With B3LYP-D4/C-PCM, we obtain for the transition state in the aqueous oxidation of the Si-Sb bond of SiH2(OH)-SbH2 (a cluster model of antimony-doped silicon) by H2O2 with HF (3 further explicit waters, etchant at 1 mol/L, its parts already together, one-step oxidation; at this point: Si-O forms, Sb-O forms, Si-Sb breaks, O-O breaks and 3 H transfers) a d(Si–Sb) for the bond to the leaving group of 2.742 Å, an unsigned wavenumber of the imaginary mode of 205 cm-1, a length of the forming Si–O bond of 1.808 Å and an angle between the forming bond and the leaving-group bond of 78 degrees.